PET-OMat-S (machine-learned potential) gives monoclinic Ti3Cr2N5 in #12 a polycrystalline shear modulus in the Voigt-Reuss-Hill approximation of 130.3 GPa, a Young's modulus (Voigt–Reuss–Hill average) of 330.6 GPa, an isotropic Poisson ratio (VRH) of 0.269, an aggregate compressional wave velocity V_P of 8.508 km/s, a S-wave velocity of the polycrystalline material of 4.785 km/s and a Θ_D (elastic) of 754.6 K.
WC gives rhombohedral Ga6BiPO14 in #160 an electron effective mass of 0.50 m0.
GGA-PBE gives the (110) surface of TiNiSi in F-43m (5.9 Å film) a workfunction of 4.17 eV.
GGA-PBE predicts that the (110) facet of Heusler LiAg2In (thickness t = 9.4 Å) has a mean nearest-neighbour (NN) spacing of 2.810 Å, a separation of the film's two opposite outermost atomic planes of 7.820 Å and a minimum interatomic distance of 2.779 Å.
rev-vdW-DF2 predicts that a sheet of orthorhombic MoReS4 in #51 (layer count 3) has a workfunction of 4.43 eV.
GGA-PBE predicts that tetragonal AlInN2 in #115 has a bulk modulus K of 155 GPa.
GGA-PBE predicts that the (100) facet of perovskite BaZrS3 in #62 (thickness t = 10.8 Å) has an EA of 4.76 eV.
PET-MAD-S 1.6 (machine-learned potential) predicts that Ti substituting for In in Ag3In2BiO6 in C2/m (1 in 6) has a substitution energy E_sub of -4.08 eV.
GGA-PBE gives the neutral silicon vacancy (site 2 of 2) in orthorhombic SnSi3Ge4 in #25 (32 atoms/cell) a calculated occupied-unoccupied gap of 0.000 eV.
GGA-PBE gives the (11-20) facet of hexagonal Au2AgPd in #187 (thickness t = 5.8 Å) a D(E) averaged from about 0.2 eV below to about 0.2 eV above E_F of 0.448 states/eV per atom.
LDA gives the (100) facet of tetragonal In3As2Sb in #119 (thickness t = 4.4 Å) an ionization energy of 4.97 eV.
PET-OMat-S (machine-learned potential) gives the (100) surface of FeCoB2 in Pmn21 (7.5 Å film) a specific surface energy of 2.97 J/m².